VW7 (space group R-3m)
functional: r²SCAN
bulk modulus: 305 GPa

DyAuTl2 (space group I4/mmm)
functional: r²SCAN
bulk modulus: 65 GPa